Computed values

compound & symmetry & case & theory & remark & isotropic ²⁷Al HFCC [MHz] & axial hyperfine coupling constant b of ²⁷Al with A∥ = a + 2b [MHz] \\
\hline
alpha-Al₂O₃ & - & indium incorporated on the aluminum sublattice, charge -1, spin 1/2, about C3 symmetry, nucleus: Al with 6 O at 1.82 to 1.99 Å, 3.74 Å from the atom with the most spin, mean of 3 alike & DD-PBE0 on HSE06 geometries & this charge is never the stable one; the isotropic part lacks core polarization & 4.73 & 0.22 \\
wurtzite AlN & P6₃mc, No. 186 & carbon at an interstitial site, charge +1, spin 1/2, about Cs symmetry, nucleus: Al with 4 N at 1.85 to 1.91 Å, 1.91 Å from the atom with the most spin & DD-PBE0 on HSE06 geometries & the isotropic part lacks core polarization & -5.74 & -0.70 \\